Simulation summary

compound & space group & functional & calculated E_gap [eV] \\
\hline
GeMgO₆Te & P3̄1c & HSE06 hybrid DFT & 4.76 \\
orthorhombic MnCoSi & Pnma & r2SCAN meta-GGA & 0.00 \\